First-principles data

monoclinic ZrO2 [P2_1/c], N_{O}, O site surrounded by 3 Zr atoms averaging 2.09 Å away, m_tot(q = +4) = 1 μB, m_tot(q = +3) = 0 μB, q = +4 not in its ground-state configuration
functional: HISS
remark: it has rearranged away from the named sites; one charge is never the lowest (negative U); the spin is unsure; such values missed their lab check
emission FWHM at 0 K for electron capture in charge state +4: 0.63 eV

zinc and tungsten co-doped Hf0.5Zr0.5O2, antipolar orthorhombic phase (Pbca), at 6.25% and 6.25% of cation sites, respectively, unstressed, disorder represented by a single Hf14Zr14Zn2W2O64 quasirandom cell
functional: HSE06 on r2SCAN+rVV10 geometries
remark: not checked against measurements
theoretical energy gap (counting any defect levels): 3.88 eV

gaseous Nb(SiMe3)Cl4, name: tetrachloro(trimethylsilyl)niobium
functional: ωB97M-V without VV10//ωB97X-D3(BJ)
dipole moment: 2.24 D

ceria (CeO2) [Fm-3m], Ar_{i}
functional: r2SCAN with HSE06 band edges
remark: the carriers may be the host's own; a lower state may be missing; a further charge may be stable
minimum stable charge q_min: 0.00 e